Calculated properties

According to DFT-HSE06, PdNiSb (palladium nickel antimonide) (F-43m, no. 216) (remark: without LO-TO splitting) has a highest phonon wavenumber at q = 0 (without LO–TO splitting) of 248 cm⁻¹.
According to DFT-r2SCAN, ZnSiBi2 (I-42d, no. 122) has a V/N of 31 Å3/atom.
At the DFT-PBEsol level, Al2Ga2As3Sb (Cmm2, no. 35) shows a lowest optical phonon frequency at Γ (imaginary shown as negative) of 63.10 cm⁻¹.
According to PET-MAD-S 1.6 (machine-learned potential), RbNaIn2Si2 (rubidium sodium indium silicide) (P4mm, no. 99) (remark: without LO-TO splitting) has a highest phonon wavenumber at q = 0 (without LO–TO splitting) of 260 cm⁻¹.
According to DFT-PBEsol, Fr2CuCl5 (francium copper chloride) (P4/mmm, no. 123) has an E_f of -1.2 eV per atom.
According to DFT-r2SCAN, Zr4AuCu (Cmmm) has a lowest optical phonon frequency at Γ (imaginary shown as negative) of 57.72 cm⁻¹.
According to DFT-PBEsol, HfRuGa5 (P4/mmm) has an elastic tensor component C33 of 199.5 GPa, an elastic tensor component C44 of 57.57 GPa, a Poisson's ratio (Voigt–Reuss–Hill average) of 0.323, a longitudinal acoustic velocity (polycrystalline average) of 4.560 km/s, a transverse elastic wave velocity in the polycrystal of 2.332 km/s and a θ_D from the mean sound velocity of 305.5 K.
According to PBEsol+DMFT, BaNi2Cd (R-3m) has a highest long-lived on-site d-electron moment in the paramagnetic (PM) phase of 0.092 μB, a largest unscreened (instantaneous) d-shell local moment of 0.907 μB and a mass enhancement m*/m of 1.391.
According to PET-OMAD-S+D3(BJ) (machine-learned potential), GaInZnSe3Te (P1, no. 1) has an E_f of -0.5 eV per atom.
According to DFT-r2SCAN, In4AlP2Sb3 (R3m) has an E_f of -0.3 eV per atom.
At the DFT-r2SCAN level, Zn3HgS3Se (R3m, no. 160) shows an electron effective mass of 0.14 m_0.
According to DFT-PBEsol, RuCu3 intermetallic (P-6m2, no. 187) (remark: doubtful) has a mean carrier speed at the Fermi energy of 4.418 10⁵ m/s.
According to DFT-HSE06, Mn3Ge (manganese germanide) (Fm-3m, no. 225) has a V/N of 16 Å3/atom.
According to PET-OMat-S (machine-learned potential), α-AuTi (under +1.12% shear between [110] and [001]) has a lowest optical phonon frequency at Γ (imaginary shown as negative) of 94.35 cm⁻¹.
According to DFT-HSE06, CaHfIrAl (F-43m) has a V/N of 18 Å3/atom.
At the optB88-vdW level, Li2CdPbBr6 (lithium cadmium lead bromide) (R3, no. 146) shows a bulk modulus of 25 GPa.
According to r2SCAN+D3(BJ), MoCs2O2S2 (C2/c, no. 15) (-2.4% (001) biaxial strain) has an E(ε) − E(0) of 4.226 meV atom⁻¹ and a half-trace of the in-plane stress tensor (compression negative) of -1.068 GPa.
As measured, ZnCu2SiS4 (orthorhombic, wurtzite-derived, Pmn21) at ambient pressure has a band gap of 3.04 eV. According to DFT-PBEsol, wurtz-stannite ZnCu2SiS4 (at 2.5 GPa) has a calculated bandgap energy of 1.5 eV.
At the DFT-HSE06 level, Sc2NO (R-3m, no. 166) shows a DOS near E_F (about ±0.2 eV) of 0.224 states/eV per atom and a mean carrier speed at the Fermi energy of 7.758 10⁵ m/s.
At the HSE06+D3(BJ) level, PdO2 (palladium oxide) (P-3m1, no. 164) (same cell size and shape as NiO2) shows a calculated E_g^dir of 2.686 eV.
According to PET-OMat-S (machine-learned potential), Nb3V2Cr intermetallic (P2/m, no. 10) has a V/N of 16 Å3/atom.
At the DFT-PBEsol level, ordered Mg0.5Hg0.5S (P-4m2, no. 115) (at 1 GPa) shows a volumetric strain of -1.629 %.
According to DFT-r2SCAN, PbCs2Cl2At2 (I4/mmm, no. 139) (remark: without LO-TO splitting) has a highest phonon wavenumber at q = 0 (without LO–TO splitting) of 114 cm⁻¹.
At the HSE06+D3 level, HfSeH2 (R-3m, no. 166) (-2% (0001) biaxial strain) (remark: without LO-TO splitting) shows a highest phonon wavenumber at q = 0 (without LO–TO splitting) of 1503 cm⁻¹.